{"compound": "CoBTe3", "space_group": "R-3, No. 148", "method": "r²SCAN+rVV10", "total magnetic moment per atom [Bohr magnetons per atom]": 0.00}